formula  functional  remark  result
a-Si₆₂C₁₄N₁₈O₆ (2.593 g/cc)  r2SCAN+rVV10  a learned potential made the glass  Young's modulus of elasticity 167 GPa; average bond distance 2.007 Å; formation energy -0.376 eV atom⁻¹; pressure P -3.1 GPa
amorphous As40Se60  r2SCAN with HSE06's shift  a learned potential made the glass; this method failed a lab check: Tauc gap, between like materials  calculated optical band gap E_g from the Tauc plot 1.57 eV
amorphous 53.7Ta₂O₅-31.5Bi₂O₃-14.8TiO₂ (mol%)  r2SCAN+rVV10  a learned potential made the glass  mass density (ρ) 7.711 g/cm3; Young's modulus of elasticity 71.9 GPa; average number of nearest neighbors per cation 5.71; average bond distance 2.081 Å; formation energy -2.60 eV atom⁻¹
a-Si₀.₆₁Al₀.₃₉O₀.₅₃₉N₀.₈₄₄  r2SCAN+rVV10  a learned potential made the glass  mass density (ρ) 2.957 g/cm3; Young's modulus of elasticity 193 GPa; average number of nearest neighbors per cation 4.09; average bond distance 1.766 Å; formation energy -1.84 eV atom⁻¹
a-Ge₃₂Te₁₈S₅₀  r²SCAN  a learned potential made the glass  ε(0) 9.22
amorphous 72SiO₂-12.8P₂O₅-9.1B₂O₃-6.1ZrO₂ (mol%)  r2SCAN with HSE06's shift  a learned potential made the glass  calculated optical band gap E_g from the Tauc plot 6.35 eV; index of refraction at 633 nm 1.504
a-Ge₃₀Te₄₀Se₃₀  r2SCAN+rVV10  a learned potential made the glass  mass density (ρ) 4.883 g/cm3; Young's modulus of elasticity 17.5 GPa; mean coordination 2.62; average bond distance 2.538 Å; formation energy -0.0503 eV atom⁻¹
amorphous Fe₄₉Co₂₀Al₁₆B₁₅ alloy  r²SCAN  a learned potential made the glass  mass density (ρ) 6.774 g/cm3; mean coordination 12.2; average bond distance 2.503 Å; formation energy -0.0506 eV atom⁻¹